Computed values

| crystal | symmetry | method | result |
|---|---|---|---|
| orthorhombic LaO(O3) | No. 31 | r²SCAN+rVV10 | volume per atom 14.0 A^3/atom |
| LiBa2GaP2S | I-4m2 | r2SCAN | formation enthalpy -1.32 eV per atom |